Simulation summary

When K2NiF4-type barium orthostannate (+1.5% shear strain between [001] and [100]) is calculated with CHGNet 0.3.0 (machine-learned potential), the strain energy is 0.392 meV/atom and the shear stress τ is 0.500 GPa.

When magnesium acetylide (MgC₂) (P4₂/mnm) (+1% biaxial strain in the (001) plane, other dimensions held) is calculated with DFT-PBEsol, the strain energy is 1.882 meV/atom and the mean in-plane stress (negative in compression) is 2.428 GPa.